Simulation summary

Task: estimate the r2SCAN result for antiperovskite Sr3SnO ([110] axis strained uniaxially by -3%).
Answer: energy relative to the unstrained cell 7.778 meV/atom and uniaxial stress, positive in tension -3.034 GPa

Q: What does GFN1-xTB (tight binding) give for a sheet of WMoS2Se2 (+0.75% biaxial strain in its plane)?
A: The energy relative to the unstrained cell is 1.234 meV/atom and the mean in-plane stress, positive in tension is 0.834 N/m.

Task: estimate the PET-OMat-S (machine-learned potential) result for MgZnO2 (R-3m) (-1% biaxial strain in the (0001) plane).
Answer: energy relative to the unstrained cell 2.119 meV/atom and mean in-plane stress, positive in tension -3.467 GPa

Q: What does PET-OMat-S (machine-learned potential) give for Fe7Ni (P-6m2, hexagonal) ([0001] axis strained uniaxially by -3%)?
A: The energy relative to the unstrained cell is 11.09 meV/atom and the uniaxial stress, positive in tension is -11.84 GPa.